Calculated properties

Calculations on boron substituted for silicon at the (101) twin boundary in C54-structured TiSi2 (A = 0.80 nm² per solute, unit cell set with c > b > a) with r²SCAN (remark: not checked against measurements; the host has moments that may be an artifact) yield a Rice-Wang ΔW_sep per solute, no solute migration to a better surface site after cleavage (< 0 embrittling) of -0.33 eV, a ΔW_sep per unit area, no solute redistribution after cleavage of -0.07 J m⁻² and a free-surface segregation energy ΔE_seg^FS in TiSi2, relative to the solute on a substitutional bulk site, with the solute where cleavage leaves it (negative = segregation favored) of -1.10 eV.
With transition-state theory on r2SCAN+rVV10, we obtain for bis(ethylcyclopentadienyl)ruthenium adsorbed on a full inhibitor layer of benzotriazole (bound by benzotriazole → C6H4N3* + ½ H2; 5.0 per nm²), less one molecule per cell, on clean (100)-oriented TiN surface (1.78 nm² surface unit cell, gas-phase pressure of 10 Pa) (remark: not checked against measurements; with estimated vibrations) a log10 of the equilibrium site occupancy (fraction of sites) by the intact molecule at 250 °C, neglecting reactions of -8.6.
Calculations on a C atom (bonded to 3 H and C) of intact adsorbed EtOH on amorphous Al2O3 with 7.2 OH per nm² (coverage 0.90 per nm²) with r2SCAN+rVV10 (remark: one small patch, and a learned potential made the glass; the surface is metastable, as it has a lower form) yield a bonded C–H distance of 1.09 angstrom, a length of the C–C bond of 1.51 angstrom and a height along the surface normal, measured from the adsorbate-free slab's topmost heavy atom of 0.9 angstrom.
With DD-PBE0, we obtain for substitutional N on the O site in amorphous In-Zn-O (In:Zn = 1:3) (O site, d(O–Zn) = 1.99, 2.02 Å and d(O–In) = 2.13, 2.30 Å in the defect-free cell, EF = E_CBM, chemical potentials from ½N2 and ½O2) (remark: a learned potential made the glass; not checked against measurements, and a related check on crystals missed; one site in one model) a defect formation energy E^f[X^q] for q = +1 of 6.31 eV and a defect formation energy E^f[X^q] for q = -1 of 3.38 eV.
Calculations on the aqueous equilibrium [Ce(H2O)9]⁴⁺ + C3H2O4²⁻ ⇌ [Ce(C3H3O4)(OH)(H2O)6]²⁺ + 2 H2O (ligand, in any protonation state: malonate) with PBE0-D3(BJ)/SMD//B3LYP-D4 with no outer waters (remark: the same calculation in ωB97M-V/SMD missed its lab check; the method's mean absolute error on like measurements is 8.8 log units) yield a log₁₀ K_bind (25 °C) of 30.2.
With r²SCAN, we obtain for a Ga atom (neighbours O at 1.82, 1.83, 1.84 and 1.87 Å; nearest metal Ga at 3.08 Å; 4.81 Å from the defect) at an O vacancy (charge +1; the missing O was bonded to 2 Ga and 1 Zn; nearest metals Ga at 1.8 Å, Zn at 2.0 Å, Ga at 2.7 Å, Ga at 3.2 Å and Ga at 3.7 Å) in a-GaZnO (Ga:Zn = 5:1) (remark: a learned potential made the glass; this form is never the stable one in HSE06) a Ns↑ − Ns↓ in the atom's PAW sphere of 0.003 electrons, an atomic p spin population (PAW sphere) of 0.002 electrons and a d-orbital spin population in the atom's PAW sphere of 0.001 electrons.
Calculations on tungsten impurity atoms dissolved in cubic Cu [Fm-3m, #225] with PBEsol on r2SCAN geometries (remark: the same calculation in r2SCAN missed its lab check on differences between solutes) yield a Q_vac (equilibrium, from the most stable site) of 2.33 eV.
With transition-state theory on ωB97M-V//r2SCAN+rVV10, we obtain for HfCl4 adsorbed on a full inhibitor layer of iodoethane (bound by EtI → C2H5* + I*; 1.7 per nm²) on amorphous HfO2 with 6.7 OH per nm² (1.19 nm² cell) (remark: not checked against measurements; one patch of a glass that a learned potential made; with estimated vibrations) an activation energy of non-dissociative desorption at 250 °C (Arrhenius) of 1.89 eV, a log10(k_des/s⁻¹) for molecular desorption at 150 °C of -4.3, a log10(k_des/s⁻¹) for molecular desorption at 250 °C of 0.0 and a log10(k_des/s⁻¹) for molecular desorption at 350 °C of 2.9.